Calculations on calcium carbide (CaC₂) (I4/mmm, #139) (at 10 GPa) with GGA-PBE yield an effective mass of electrons of 0.41 m₀.
With GGA-PBE, we obtain for zinc blende cadmium telluride an effective mass of electrons of 0.05 m₀. When it is measured, the electron mass is 0.096 m_e (cubic).
Calculations on GaB₂P₃ (I-4m2, #119) with PW91 yield an effective mass of electrons of 0.33 m₀.
Calculations on half-Heusler ZrPdSn with GLLB-SC yield an effective mass of electrons of 0.43 m₀.
With GGA-PBE, we obtain for K3IO (Pm-3m) an effective mass of electrons of 0.32 m₀.
Calculations on wurtzite beryllium oxide (P6₃mc, #186) with r²SCAN yield an effective mass of electrons of 0.58 m₀.
Calculations on rock salt lithium iodide with GGA-PBEsol (remark: doubtful: the result may have an error that comes from the set-up or the analysis) yield an effective mass of electrons of 0.45 m₀.
Calculations on Ga₂AlAs₃ (I-4m2, #119) with revPBE+D3(BJ) yield an effective mass of electrons of 0.06 m₀.
With GGA-PBEsol, we obtain for rock salt lithium bromide (Fm-3m, #225) an effective mass of electrons of 0.34 m₀.
Calculations on ilmenite cadmium metastannate with LDA yield an effective mass of electrons of 0.18 m₀.
With LDA, we obtain for wurtzite AlN (P63mc) (-2.25% biaxial strain in the (0001) plane) an effective mass of electrons of 0.33 m₀.
Calculations on antifluorite sodium selenide (at 2 GPa) with GGA-PBE yield an effective mass of electrons of 0.24 m₀.
With GGA-PBEsol, we obtain for Na3As-type lithium phosphide an effective mass of electrons of 0.29 m₀.
Calculations on sodium hexafluoroantimonate (NaSbF₆) (Fm-3m, #225) (+1.5% uniaxial strain along [111]) with r²SCAN yield an effective mass of electrons of 0.89 m₀.
With LDA, we obtain for HgGa2Se4 (I-4) (on the lattice of HgGa2S4) an effective mass of electrons of 0.10 m₀.
With r²SCAN, we obtain for sphalerite zinc selenide an effective mass of electrons of 0.13 m₀. In the lab, it shows an electron mass of 0.14 m_e (zincblende, 300 K).